Calculated properties

formula  space group  system  experimental value  method  remark  result
Sr2CaGa2Ge2 (010) surface  Immm, #71  d_slab = 11.6 Å  -  r2SCAN-L  -  electronic density of states near the Fermi level (within about 0.2 eV) 0.365 states/eV per atom
Na2Mn3Cl8  R-3m, #166  Br atom occupying a Cl lattice site (3-fold site), sublattice concentration 1/16  -  PBEsol  -  net spin magnetisation per cell 30 μB; maximum spin magnetic moment on a single atom 4.331 μB
Ti4MoIr3  I4/mmm, #139  -  -  PET-OMAD-S (machine-learned potential)  -  frequency of the lowest Γ-point optical mode (negative values denote imaginary frequencies) 112.0 1/cm
ScAl2B3N6  Cm, #8  -  -  HSE06  -  cell parameter a 10.98 Å; b lattice parameter 2.867 Å; c lattice constant 6.659 Å
CrZnSF5  P1, #1  neutral O interstitial, cell size N_atoms = 32  -  r2SCAN+rVV10  -  net spin magnetisation per cell 12 μB; maximum spin magnetic moment on a single atom 2.541 μB
IrPd3Al4  R3, #146  Si atom occupying an Al lattice site (next to 6 Al, 2 Ir and 5 Pd), sublattice concentration 1/16  -  r2SCAN  -  energy of substitution 0.5 eV
Pt5GaAs  P4/mmm, #123  -  -  r2SCAN  -  cell parameter a 3.951 Å; c lattice constant 7.057 Å
cadmium silicon diphosphide chalcopyrite  -  Ru atom occupying a Cd lattice site, sublattice concentration 1/8  undoped CdSiP2 (chalcopyrite, I-42d): band gap 2.2 eV (298 K)  r2SCAN+D3(BJ)-ATM  -  computed width of the largest electronic gap close to EF 0.319 eV; computed HOMO-LUMO energy gap ΔEHL 0.000 eV
Ca4Pd3PtIn2  P1, #1  -  -  r2SCAN  -  electronic density of states near the Fermi level (within about 0.4 eV) 0.381 states/eV per atom; arithmetic mean of the Voigt and Reuss shear moduli 27.69 GPa; Hill-averaged Young's modulus 73.01 GPa; mixing energy relative to Ca2Pt2In and Ca2Pd2In in the C2/c structure -2.194 meV/atom; Hill-averaged Poisson ratio 0.319; polycrystalline longitudinal sound velocity 3.977 km s⁻¹
Ba2CuSi2O7  C2/c, #15  neutral Ar interstitial, cell size N_atoms = 24  -  DD-RSH-CAM  -  computed HOMO-LUMO energy gap ΔEHL 7.053 eV; net spin magnetisation per cell 2 μB; maximum spin magnetic moment on a single atom 0.891 μB
YIn2SnSe4  P2/m, #10  Sb atom occupying a Sn lattice site, sublattice concentration 1/4  -  PET-MAD-S 1.6 (machine-learned potential)  -  energy of substitution 0.4 eV
PdTl2F6  Fm-3m, #225  -  -  SevenNet-0 (machine-learned potential)  -  formation enthalpy -1.6 eV atom⁻¹
Mg4Au3Bi  R-3m  neutral B interstitial, 32-atom cell, from the pure elements  -  MACE-MPA-0 (machine-learned potential)  -  E_f 2.2 eV
Na2MnTeO6  R3, #146  -  -  DD-r2SCANH  -  computed width of the largest electronic gap close to EF 4.883 eV; computed HOMO-LUMO energy gap ΔEHL 4.883 eV; maximum spin magnetic moment on a single atom 2.816 μB
barium orthothiosilicate  P2_1/m, #11  neutral Ba vacancy defect (11-fold site), cell size N_atoms = 28  -  AM05  doubtful: the moment doesn't fit the electron count, so bands are partly filled on this k-mesh  net spin magnetisation per cell 1.335 μB; maximum spin magnetic moment on a single atom 0.182 μB
Rb5H3Cl2  C2/m, #12  -  -  vdW-DF-cx  doubtful  harmonic average of the effective mass of holes over crystal directions 3.175 m_0
WMo4S10  Cm, #8  two-dimensional (2D) nanosheet, 1-layer  -  r2SCAN+D3(BJ)  -  CBM depth below vacuum 4.3 eV
In4Ga2N3As3  P3m1  Mg substituting for In (site 4 of 4), 1 in 16  -  PBEsol  -  energy of substitution -1.3 eV
Mg2BN2Br  -  (010) slab, ~10 Å thick  -  HSE06  -  computed smallest valence-to-conduction band gap at the same k-point 3.481 eV
SrAu6Ga4  P-6m2  -  -  TM  -  electronic density of states near the Fermi level (within about 0.4 eV) 0.341 states/eV per atom
Y3PO3  P-1, #2  -  -  PBEsol  -  computed width of the largest electronic gap close to EF 1.277 eV; computed HOMO-LUMO energy gap ΔEHL 1.277 eV
Ni5Cu2  C2/m, #12  -  -  PBEsol+DMFT  -  long-time d-shell moment in the paramagnet (maximum over sites) 0.300 μB; largest unscreened (instantaneous) d-shell local moment 1.025 μB; quasiparticle mass enhancement 2.194
RhCu4Zn5 (110) surface  P4/mmm, #123  d_slab = 4.2 Å  -  BEEF-vdW  doubtful  electronic density of states near the Fermi level (within about 0.2 eV) 0.425 states/eV per atom
MgGa3  I4/mmm, #139  neutral Ga vacancy defect (site 1 of 2), cell size N_atoms = 36  -  r2SCAN+SOC  -  electronic density of states near the Fermi level (within about 0.4 eV) 0.358 states/eV per atom
Au2AgCuIn (11-20) surface  R3m, #160  d_slab = 4.5 Å  -  PBEsol  -  WF 4.7 eV
Y3NbRu4  P4/mmm  neutral Ru vacancy (9-fold site), 32-atom cell  -  r2SCAN  -  average outward displacement of the defect's nearest neighbors -0.034 Å; largest displacement of a host atom 0.155 Å
Sn3BiTe4  R-3m  (10-10) surface, 6.6 Å film  -  SOGGA  -  WF 4.0 eV
Ti4AgZn  P4/mmm, #123  -  -  PET-OMat-S (machine-learned potential)  -  arithmetic mean of the Voigt and Reuss shear moduli 48.95 GPa; Hill-averaged Young's modulus 127.0 GPa; elastic stiffness coefficient c11 167.5 GPa; elastic stiffness coefficient c12 49.33 GPa; elastic stiffness coefficient c13 91.72 GPa; elastic stiffness coefficient c33 140.8 GPa
Nb2V3Fe  R-3m, #166  Mo atom occupying a Fe lattice site, sublattice concentration 1/4  -  MS-B86bl  doubtful: it includes the strain energy of another functional's geometry  energy of substitution 0.1 eV
tetragonal caesium superoxide (001) surface  -  d_slab = 10.7 Å  -  PBEsol  -  surface energy γ 0.1 J m⁻²
alpha-SnS  Pnma  As substituting for Sn, 1 in 16  -  SevenNet-l3i5 (machine-learned potential)  -  energy of substitution 1.0 eV
Mg3HfPd4  I4/mmm, #139  neutral Hf vacancy defect, vs. pure elements, 32 atoms/cell  -  MACE-MPA-0 (machine-learned potential)  -  E_f 2.2 eV